Computed values

rVV10 run on SbS2 in C2/m, sheet, 2 layers finished: E_vac − E_CBM = 3.79 eV
PBEsol run on trigonal KLi2LuSb2 in No. 164 finished: computed largest gap near EF = 0.523 eV, computed highest occupied to lowest unoccupied eigenvalue gap = 0.523 eV